Calculated properties

r2SCAN molecular dynamics run on bare Pt(111), one impact of a neutral 6.8 eV Xe atom, incident at 30° from the normal, on a line that passes 1.38 Å from Pt at the top and 1.86 Å from Pt at the top, slab at 0 K, at the moment of the greatest force on the projectile (remark: one trajectory, not a mean) finished: force on the projectile = 12.6 eV/Å, distance from the projectile to the nearest Pt atom = 2.14 Å, depth of the projectile (below the host's highest atom, negative above it) = -1.92 Å, kinetic energy of the projectile = 2.96 eV
r2SCAN molecular dynamics run on Si(100)-(2×1):F with one F per dimer Si atom, one impact of a neutral 15 eV Ar atom, incident along the normal, aimed at a point 0.1 Å from the highest Si atom, on a line that passes 0.59 Å from F 1.5 Å above the top and 0.10 Å from Si at the top, slab at 0 K, at the moment of the greatest force on the projectile (remark: one trajectory, not a mean) finished: force on the projectile = 17.4 eV/Å, distance from the projectile to the nearest F atom = 1.72 Å, depth of the projectile (below the host's highest atom, negative above it) = -2.91 Å, kinetic energy of the projectile = 7.86 eV
r2SCAN molecular dynamics run on bare monoclinic HfO2(-111), one impact of a neutral 50 eV Ar atom, incident along the normal, on a line that passes 0.83 Å from O 1.0 Å below the top and 1.46 Å from Hf 1.5 Å below the top, slab at 0 K, at the moment of the greatest force on the projectile (remark: one trajectory, not a mean) finished: force on the projectile = 51.8 eV/Å, distance from the projectile to the nearest Hf atom = 1.64 Å, depth of the projectile (below the host's highest atom, negative above it) = 0.69 Å, kinetic energy of the projectile = 11.99 eV
r2SCAN molecular dynamics run on bare W(100), one impact of a neutral 15 eV He atom, incident along the normal, on a line that passes 1.36 Å from W at the top and 1.23 Å from W 1.5 Å below the top, slab at 0 K, at the moment of the greatest force on the projectile (remark: one trajectory, not a mean) finished: force on the projectile = 34.1 eV/Å, distance from the projectile to the nearest W atom = 1.22 Å, depth of the projectile (below the host's highest atom, negative above it) = 0.75 Å, kinetic energy of the projectile = 3.45 eV
r2SCAN molecular dynamics run on 1L-MoS2, one impact of a neutral 50 eV Ar atom, incident along the normal, aimed at a point 0.1 Å from the highest atom, which is S, on a line that passes 0.10 Å from S at the top and 1.73 Å from Mo 1.6 Å below the top, slab at 0 K, at the moment of the greatest force on the projectile (remark: one trajectory, not a mean) finished: force on the projectile = 74.3 eV/Å, distance from the projectile to the nearest S atom = 1.35 Å, depth of the projectile (below the host's highest atom, negative above it) = -1.09 Å, kinetic energy of the projectile = 14.97 eV
r2SCAN molecular dynamics run on amorphous SiO2 with 1.4 free OH per nm², one impact of a neutral 25 eV H atom, incident along the normal, aimed at a point 0.1 Å from the highest Si atom, on a line that passes 1.28 Å from O at the top and 1.96 Å from H 0.1 Å above the top, slab at 0 K, at the moment of the greatest force on the projectile (remark: the pseudopotentials make the closest collision's repulsion too low; one trajectory, not a mean; a learned potential made the glass) finished: force on the projectile = 93.8 eV/Å, distance from the projectile to the nearest Si atom = 0.71 Å, depth of the projectile (below the host's highest atom, negative above it) = 0.28 Å, kinetic energy of the projectile = 0.90 eV
r2SCAN molecular dynamics run on (0001)-oriented graphite, one impact of a neutral 14 eV Ar atom, snapshot at maximum force on the projectile, 45° off normal, 0 K slab, initial line of flight 1.42 and 0.43 Å from two outermost-layer C atoms (remark: one trajectory, not a mean) finished: force on the projectile = 11.4 eV/Å, distance from the projectile to the nearest C atom = 2.10 Å, depth of the projectile (below the host's highest atom, negative above it) = -1.76 Å, kinetic energy of the projectile = 8.26 eV
r2SCAN molecular dynamics run on clean Cu(111), one impact of a neutral 25 eV Ne atom, perpendicular incidence, nominal impact point 0.1 Å from the topmost Cu, incidence axis 0.10 Å from Cu in the top layer and 1.36 Å from Cu 2.1 Å below that layer, T_s = 0 K, evaluated at the projectile's force maximum (remark: the pseudopotentials make the closest collision's repulsion too low; one trajectory, not a mean) finished: force on the projectile = 81.3 eV/Å, distance from the projectile to the nearest Cu atom = 1.13 Å, depth of the projectile (below the host's highest atom, negative above it) = -1.04 Å, kinetic energy of the projectile = 0.70 eV